rev-vdW-DF2 gives the reaction cyclo[CH(SiCl2)CHCHCHCH]* → cyclo[CH(SiCl)CHCHCHCH]* + Cl* on Sc/Si-terminated ScSi(010) (axes c < a < b) (remark: this method missed its lab check; the program warned about an electronic state; the saddle is mainly another motion than the bond's breaking; further bonds break past the saddle) a forward barrier Ea,fwd, referenced to the adsorbed reactant of 0.44 eV.
harmonic transition-state theory on r2SCAN+rVV10//rev-vdW-DF2 predicts that the reaction Ir(CH3NC(CH2)NCH3)* → Ir* + CH3NC(CH2)NCH3* on Si-terminated IrSi(011) (axes b < a < c) (remark: the same calculation in rev-vdW-DF2 missed its lab check on barriers) has a decadic logarithm of the forward rate coefficient in s⁻¹ at 200 °C of 0.8, a decadic logarithm of the forward rate coefficient in s⁻¹ at 300 °C of 3.0, a decadic logarithm of the forward rate coefficient in s⁻¹ at 400 °C of 4.5 and a log10 of the reverse rate coefficient in s⁻¹ per surface site at 300 °C, for unit coverages of the reacting species of 9.8.
r2SCAN+rVV10 gives polar orthorhombic (Pca21) HfO2 with Ba on 3.12% of the cation sites and compensating vacancies on 1.56% of the O sites ((001) film at +3% biaxial strain, one quasi-random Hf31BaO63 cell, uniform polarization reversal with oxygen crossing the cation planes, through Pbcm) an average anion displacement relative to the cations of 0.756 Å and an average effective charge carried by an anion during switching of -2.12 e.
DD-r2SCAN predicts that interstitial hydrogen next to interstitial nitrogen in m-HfO2 (spin-polarized, total moment 0 μB at charge state +2 and 1 μB at charge state +1, not the lowest-energy structure but a metastable one at charge state +1) (remark: one charge is never the lowest (negative U); from an extrapolated curve; such barriers missed their lab check, and real ones can be far lower) has a classical electron capture barrier at charge +2 from the configuration coordinate diagram of 0.00 eV and an Eb (Marcus), electron capture, q = +2 of 0.00 eV.
RPBE//rev-vdW-DF2 gives the reaction TaF5(g) + 4/3 (CH3)2NNH2(g) → TaN(s) + 5/3 HCN(g) + CH4(g) + 5 HF(g) (remark: this method missed its lab check, putting depositions too far uphill) a reaction energy (electronic) of 4.21 eV, a thermodynamic driving force as ΔG of reaction at 200 °C, each gas at 1 bar of 0.32 eV, a thermodynamic driving force as ΔG of reaction at 300 °C, each gas at 1 bar of -0.40 eV and a thermodynamic driving force as ΔG of reaction at 400 °C, each gas at 1 bar of -1.13 eV.
B2GP-PLYP-D3(BJ)//ωB97X-D3(BJ) predicts that the Al–Br bond in gas-phase AlBr (remark: not checked against measurements) has a bond cleavage energy at 0 K of 4.48 eV.
BEEF-vdW on rev-vdW-DF2 geometries predicts that an ordered monolayer of the thiol C4H10S (R-SH → RS* + ½ H2, R = butyl) on bare Au(111) substrate (coverage 5.49 molecules nm⁻², 2 per surface cell) (remark: this kind of calculation missed its lab check; without the metal adatoms that real thiolates bind; such changes were mostly too negative; without the herringbone reconstruction) has a Φ_coated − Φ_uncoated of -0.89 eV.
DFT-PBEsol gives vacancy-assisted diffusion of substitutional boron on silicon sites in 4H-SiC in P63mc, #186 (path: the lowest for long-range travel within one plane, charge -2) (remark: a rival form or path lies close; the pair may not be bound; the supercell may bias an open shell's anisotropy; not checked against measurements) a lowest principal component of the activation elastic dipole tensor, transition state minus the orientation average of the ground state (positive if the crystal expands) of -11.1 eV, a second-largest eigenvalue of the migration dipole tensor P_sad − ⟨Pgs⟩, ground state averaged over its orientations, positive sign for dilation of -0.5 eV and a largest principal value of the saddle-point elastic dipole tensor relative to the orientationally averaged ground-state dipole tensor (positive for lattice expansion) of 9.1 eV.